First-principles data

Calculations on Zr₃Ir₄ (R3̄, no. 148) with DFT-r2SCAN yield a D_calc of 14.25 g/cm^3, an energy relative to competing phases of 75 meV atom⁻¹, an E_coh per atom of 7.36 eV atom⁻¹ and a DOS(EF) of 0.65 per eV per atom.
Calculations on RbLuO₂ (R3̄m, no. 166) with DFT-r2SCAN yield a D_calc of 7.48 g/cm^3, an energy relative to competing phases of -98 meV atom⁻¹ and an E_coh per atom of 5.64 eV atom⁻¹. In the lab, it shows a density of 7.6 g/cm³.